- Al₂ScLaO₆ (Imm2): r²SCAN lattice constant a 5.300 Å, b-axis length 7.413 Å, c 5.227 Å
- HfSeTe, P substituting for Se in a sheet, 1 in 12: PBEsol lattice constant a 3.789 Å, geometric thickness (center to center of the outermost atoms) 3.351 Å, average distance from the impurity site to the 3 nearest atoms 2.491 Å, relative variation of the area per atom -0.313 %
- AlIn₃P₂As₂ (R3m), germanium atom occupying an arsenic lattice site (next to 3 Al and 1 In), 12.5% Ge doping: revPBE+D3(BJ) (remark: doubtful) total spin moment m_s of the cell 0.301 μB, maximum local spin moment 0.054 μB
- Ba3SrIn4O10 (P1): SevenNet-0 (machine-learned potential) G_VRH 38.63 GPa, Hill Young's modulus E_H 101.8 GPa, maximum phonon frequency at Γ (simulation cell) 584.2 1/cm, ΔE_mix vs. Ima2 Ba₂In₂O₅ and Ima2 Sr₂In₂O₅ 2.257 meV/atom, Voigt-Reuss-Hill Poisson ratio ν_VRH 0.317, longitudinal sound velocity v_l (polycrystalline) 4.923 km s⁻¹